Simulation summary

MS1 run on Heusler MnCo₂Si, Au incorporated on the Si sublattice, 25% Au substitution finished: mean density of states in a window of roughly ±0.4 eV centred on EF = 0.512 states/eV per atom, spin polarisation of the electronic states near the Fermi level = 0.26 %, total spin moment ms of the cell = 19.56 μ_B, max. atomic spin moment ms = 3.272 μ_B
PBEsol run on Rh₂ZnSn₄ (R-3m, rhombohedral), Cu incorporated on the Zn sublattice, site fraction 1/4 finished: mean density of states in a window of roughly ±0.4 eV centred on EF = 0.424 states/eV per atom
r2SCAN+SOC run on Ba₂Pt₆GaGe (R-3m, rhombohedral), neutral Pt self-interstitial, cell size N_atoms = 30 finished: mean density of states in a window of roughly ±0.4 eV centred on EF = 0.394 states/eV per atom
MS-B86bl run on Ba2TiNbO6 (Fm-3m), neutral H interstitial, 30-atom cell finished: mean density of states in a window of roughly ±0.4 eV centred on EF = 0.252 states/eV per atom